Calculated properties

We ran r2SCAN+D3(BJ) on InIBr2 (space group Cm) and found that its ΔHf is -1.11 eV/atom.
We ran DFT-r2SCAN on Mo2Ru3RhSi2 (space group I4mm) and found that its ΔHf is -0.43 eV/atom.
We ran rev-vdW-DF2 on Li2CdGeSe2S2 (space group P1) (remark: doubtful: it includes the strain energy of another functional's geometry) and found that its ΔHf is -0.84 eV/atom.
When TiZr4S3Se7 (space group P3m1) is calculated with optB88-vdW, the ΔHf is -1.49 eV/atom.
We ran PET-OMAD-S (machine-learned potential) on CdZn3Se3Te (space group Cm) and found that its ΔHf is -0.54 eV/atom.
We ran DFT-PBEsol on Ta2NbAsB2 (space group Amm2) and found that its ΔHf is -0.08 eV/atom.
We ran DFT-r2SCAN on BaSr2Zn3O6 (space group C2) and found that its ΔHf is -2.28 eV/atom.
When CsKMg2Sb2 (space group P4mm) is calculated with PET-OMat-S+D3(BJ) (machine-learned potential), the ΔHf is -0.57 eV/atom.
When SnIrF6 (space group R-3) is calculated with SevenNet-l3i5 (machine-learned potential), the ΔHf is -1.85 eV/atom.
When PdInO2 (space group R-3m) is calculated with DFT-HSE06, the ΔHf is -1.05 eV/atom.
When B3N2P (space group I-4m2) is calculated with AM05, the ΔHf is -0.54 eV/atom.
We ran DFT-PBEsol on Sr4AsBiO (space group I4mm) and found that its ΔHf is -1.60 eV/atom.